Ti4CN3 in P2/m, monoclinic / r2SCAN+SOC / formation energy: -1.57 eV/atom
MgPb2Sn2Te5 in Imm2, orthorhombic / HSE06 / formation energy: -0.47 eV/atom
LuTiSbO6 in P312, trigonal / r2SCAN+D3(BJ) / formation energy: -2.85 eV/atom
Ni4In5Sn3 in P-43m, cubic / MACE-MPA-0 (machine-learned potential) / formation energy: -0.18 eV/atom
Ti4WCu3 in P4/mmm, tetragonal / HSE06 (remark: doubtful) / formation energy: -0.03 eV/atom
RbPbSbBr6 in P312, trigonal / vdW-DF3-opt1 / formation energy: -1.22 eV/atom
LaPtGe3 in I4mm, tetragonal / HSE06 / formation energy: -0.85 eV/atom
Cu2CdIn2Se5 in Cm / optB86b-vdW (remark: doubtful: it includes the strain energy of another functional's geometry) / formation energy: -0.42 eV/atom
Ba2Ir2CoRhB4 in C222 / r2SCAN / formation energy: -0.51 eV/atom
Pb4HgSe3Te2 in R3m, rhombohedral / PET-OMat-S (machine-learned potential) / formation energy: -0.38 eV/atom
NaLi2AuI4 in I-42m / PBEsol / formation energy: -1.01 eV/atom
NbWMoC3 in Cm, monoclinic / r2SCAN+SOC / formation energy: -0.21 eV/atom
Cd2HgSnS4 in Pmm2, orthorhombic / r2SCAN / formation energy: -0.48 eV/atom
Fr2K2OBrCl in I4mm, tetragonal / LDA / formation energy: -1.72 eV/atom
MgY2ZrN4 in I-42m / LDA / formation energy: -1.64 eV/atom
WIrRh2 in Cmcm, orthorhombic / optB88-vdW (remark: doubtful: it includes the strain energy of another functional's geometry) / formation energy: -0.30 eV/atom